Computed values

With transition-state theory on RPBE with r²SCAN+rVV10's prefactor, we obtain for an isolated Zn adatom at a close-packed step edge of Cu(100) (remark: the same calculation in r2SCAN+rVV10 missed its lab check on barriers; the prefactor is assumed, and may be tenfold off) a step-down rate per path via exchange with a step-edge atom at 25 °C of 4000 s⁻¹, a step-down rate per path via exchange with a step-edge atom at 100 °C of 260000 s⁻¹, a step-down rate per path via exchange with a step-edge atom at 250 °C of 3e+07 s⁻¹ and a step-down rate per path via exchange with a step-edge atom at 400 °C of 4.2e+08 s⁻¹.